Calculated properties

According to r2SCAN, Hf2CS (R3m) has a cell volume per atom of 14.8 A^3/atom. According to PET-MAD-S 1.6+D3(BJ) (machine-learned potential), HfZnCu2S4 (I-42m) ((001) biaxial strain, ε = +1.6%) has a cell volume per atom of 19.5 A^3/atom. According to r2SCAN+rVV10, CdNi2Ca (R-3m) has a cell volume per atom of 19.3 A^3/atom. At the PBEsol level, Au5Co (Cmmm) (remark: not the ground state) shows a cell volume per atom of 16.1 A^3/atom. According to SevenNet-0 (machine-learned potential), MgLa2O4 (Cmce) has a cell volume per atom of 14.1 A^3/atom. According to HSEsol+SOC, TaCa2N3 (C2/c) has a cell volume per atom of 15.0 A^3/atom. According to HSE06, GaIn2Cd3P3Se3 (Cm) ((010) biaxial strain, ε = -0.8%) has a cell volume per atom of 25.9 A^3/atom. According to PBEsol, Al3NPAs (Imm2) (at p = 5 GPa) has a cell volume per atom of 16.3 A^3/atom.